Task: estimate the B3LYP-D4/C-PCM result for the first transition state in the aqueous oxidation of the Si-P bond of SiH2(OH)-PH2 (a cluster model of phosphorus-doped silicon) by H2O2 with NH3 (3 further explicit waters, etchant at 1 mol/L, its parts already together, multistep oxidation; at this point: Si-O forms).
Answer: Si-P bond distance (bond to the leaving group) 2.271 Å, abs(ν_imag) 75 cm-1, bond-forming Si–O distance 2.392 Å and bond angle between the attacking and departing groups 79 deg

Task: estimate the B3LYP-D4/C-PCM result for the first intermediate in the aqueous oxidation of the Si-P bond of Si(OH)3-PH2 (a cluster model of phosphorus-doped silicon) by peracetic acid (3 further explicit waters, etchant at 1 mol/L, multistep oxidation; at this point: with the bond whole after the oxidant has split).
Answer: Si-P bond distance (bond to the leaving group) 2.282 Å